Simulation summary

Ba3GeO (space group Imma) by r2SCAN+rVV10 -> Ba 5p orbital occupancy per atom 5.9, band center ε_5p − E_VBM of occupied Ba states -13.98 eV, Ge 4s orbital occupancy per atom 1.7, band center ε_4s − E_VBM of occupied Ge states -7.17 eV, Ge 4p orbital occupancy per atom 4.2, band center ε_4p − E_VBM of occupied Ge states -1.02 eV
Cu6YO8Br (space group Fm-3m, no. 225) by r²SCAN -> minimum copper–oxygen bond distance d_min 1.91 Å, minimum yttrium–oxygen bond distance d_min 2.30 Å, minimum copper–bromine bond distance d_min 3.25 Å
LaZn2Al6 (space group P4/mmm) by r²SCAN -> E_form -0.2 eV/atom
BiBaTe2F (space group P4/nmm, no. 129) by r2SCAN+rVV10 -> electron effective mass for density of states calculations 2.6 m0, electron effective density of states (Nc) at room temperature 1.1e+20 per cm³, energy of the next conduction band above the lowest one 0.00 eV, hole effective mass m_p* 1.7 m0, density of states effective mass of holes 4.2 m0, valence-band effective DOS at room temperature 2.2e+20 per cm³
TaCoSe2 (space group P21/c, no. 14) by HSE -> calculated bandgap energy 0.2 eV
Al2IrFe (space group Fm-3m, no. 225) by r²SCAN -> d ln M/d ln V 5.12, bulk modulus of elasticity 186 GPa
Rb4Cl3F (space group Cmmm, no. 65) by r2SCAN+rVV10 -> E_form -2.4 eV/atom
Co4(C2O4)(PO4)2·2H2O (space group P21/c) by r2SCAN+U+rVV10 -> magnetization M 0.0 μ_B/atom
C5H6OS2 (space group Pna21) by r2SCAN+rVV10 -> electron effective mass for density of states calculations 5.9 m0, electron effective density of states (Nc) at room temperature 3.6e+20 per cm³, energy of the next conduction band above the lowest one 0.00 eV, hole effective mass m_p* 15 m0, density of states effective mass of holes 12 m0, valence-band effective DOS at room temperature 1e+21 per cm³
BeIrKH6 (space group P312, no. 149) by r²SCAN -> K 3p orbital occupancy per atom 6.0, band center ε_3p − E_VBM of occupied K states -13.36 eV, Ir 5d orbital occupancy per atom 8.0, band center ε_5d − E_VBM of occupied Ir states -2.08 eV, H 1s orbital occupancy per atom 1.1, band center ε_1s − E_VBM of occupied H states -3.53 eV
Cs2MnSnBr6 (space group Fm-3m) by r2SCAN+U+rVV10 -> mean atomic volume 35 Å3/atom
Pu2CrTl3Se6 (space group C2/m, no. 12) by r2SCAN+rVV10 -> saturation magnetization 0.46 T